{"formula": "(101) face of alpha-cristobalite SiO2 carrying 4.9 hydroxyls per square nanometre as single silanols", "case": "O atom (in C3H9O4Si; bonded to O and Si) of the adsorbed product of the step O-SiMe2(OMe)* + O3 → O-SiMe(OMe)(OOOMe)* (earlier: SiMe2(OMe)2 binds at O-H and loses OMe as MeOH), surface concentration Γ = 0.61 nm⁻²", "xc": "r²SCAN ΔSCF on r²SCAN+rVV10 geometries", "remark": "not checked against measurements; the product may have lower forms; less sure, as electrons probably drifted into a level that the hole pulls down", "core-level O 1s binding-energy shift (relative to O bonded to O in gaseous O3) [eV]": -2.87, "final-state (screening) part of the O 1s shift (relative to O bonded to O in gaseous O3) [eV]": -1.67}
{"formula": "alpha-Al2O3", "case": "Ca_Al–C_Al pair, charge 0, atom: O with 1 C at 1.25 Å, 1 Al at 2.13 Å and 1 Ca at 2.14 Å, 1.3 Å from the defect", "xc": "PBEsol ΔSCF on r²SCAN geometries", "remark": "such values missed their lab check", "core-level O 1s binding-energy shift (relative to the perfect crystal) [eV]": 1.90}
{"formula": "a-GaZnO (Ga:Zn = 1:1)", "case": "O atom (neighbours Ga at 1.81 Å (which has 4 O), Ga at 1.84 Å (4 O), Zn at 2.11 Å (4 O); 3.52 Å from the defect) at an O vacancy (charge +2; the missing O was bonded to 2 Ga and 1 Zn; nearest metals Zn at 2.5 Å, Ga at 2.9 Å, Ga at 2.9 Å, Zn at 2.9 Å and Ga at 3.1 Å)", "xc": "LAK ΔSCF on r²SCAN geometries", "remark": "not checked against measurements; a learned potential made the glass; includes a lasting rearrangement of the glass; without the cell's charged background, about 0.2 eV higher per unit of positive charge", "core-level O 1s binding-energy shift (relative to its element's mean in the defect-free film) [eV]": -0.42}
{"formula": "amorphous Al2O3 on β-Ga2O3(-201)", "case": "O atom (bonded to 1 H at 0.96 Å and 3 Ga at 1.95 to 2.22 Å; bonded to the added H; 3.2 Å into the β-Ga2O3 from the interface) at interstitial H (charge +1; 4.0 Å into the β-Ga2O3 from the interface) in a stack", "xc": "PBEsol ΔSCF on HSE06 geometries", "remark": "atoms' shifts narrowly missed their lab check; one small model of the interface; the glass has partly ordered", "core-level O 1s binding-energy shift (relative to the mean line inside the β-Ga2O3 without the defect) [eV]": 2.09, "initial-state part of the O 1s shift (relative to the mean line inside the β-Ga2O3 without the defect) [eV]": 1.55, "final-state (screening) part of the O 1s shift (relative to the mean line inside the β-Ga2O3 without the defect) [eV]": 0.54}
{"formula": "amorphous Ga-Zn oxide (Ga:Zn = 2:1)", "case": "O atom (neighbours Ga at 1.83 Å (which has 4 O), Zn at 1.89 Å (3 O), Zn at 2.06 Å (4 O); 3.32 Å from the defect) at an O vacancy (charge 0; the missing O was bonded to 2 Ga and 1 Zn; nearest metals Ga at 1.2 Å, Ga at 1.5 Å, Zn at 2.7 Å, Ga at 3.5 Å and Zn at 3.6 Å)", "xc": "HSE06 ΔSCF on r²SCAN geometries", "remark": "not checked against measurements; a learned potential made the glass; includes a lasting rearrangement of the glass", "core-level O 1s binding-energy shift (relative to its element's mean in the defect-free film) [eV]": -0.55}
{"formula": "clean (-111)-oriented monoclinic ZrO2 surface", "case": "O atom (bonded to O and 2 Zr of the surface) of adsorbed atomic O, surface concentration Γ = 0.75 nm⁻²", "xc": "HSE06 ΔSCF on r²SCAN+rVV10 geometries", "remark": "not checked against measurements; less sure, as electrons probably drifted into a level that the hole pulls down", "core-level O 1s binding-energy shift (relative to O bonded to 2 H in gaseous H2O) [eV]": -2.20}
{"formula": "amorphous In-Ga-Zn oxide (In:Ga:Zn = 3:2:1)", "case": "O atom (neighbours In at 2.02 Å (which has 5 O), In at 2.13 Å (6 O), In at 2.16 Å (5 O), In at 2.51 Å (5 O); 2.73 Å from the defect) at an O vacancy holding one H (charge +1; as H on metal; the missing O was bonded to 2 In, 1 Ga and 1 Zn; nearest metals Ga at 1.8 Å, Zn at 2.1 Å, In at 2.2 Å, In at 2.5 Å and In at 3.4 Å)", "xc": "LAK ΔSCF on r²SCAN geometries", "remark": "not checked against measurements; a learned potential made the glass; without the cell's charged background, about 0.2 eV higher per unit of positive charge", "core-level O 1s binding-energy shift (relative to its element's mean in the defect-free film) [eV]": 0.44}
{"formula": "amorphous In-Ga-Zn oxide (In:Ga:Zn = 2:1:3)", "case": "O atom (of a hydroxyl; neighbours Zn at 2.05 Å (which has 4 O), Zn at 2.13 Å (4 O), In at 2.29 Å (6 O); H at 0.967 Å; 0.97 Å from the defect) at interstitial H (charge -1; as a hydroxyl; nearest metals Zn at 2.5 Å, Zn at 2.6 Å, In at 2.8 Å, Ga at 3.0 Å and In at 3.2 Å)", "xc": "LAK ΔSCF on r²SCAN geometries", "remark": "a learned potential made the glass; it may ionize in a larger cell; metals trap two of the electrons, and in HSE06 such forms are almost never as stable as charge +1; includes a lasting rearrangement of the glass; without the cell's charged background, about 0.2 eV higher per unit of positive charge", "core-level O 1s binding-energy shift (relative to its element's mean in the defect-free film) [eV]": 1.78}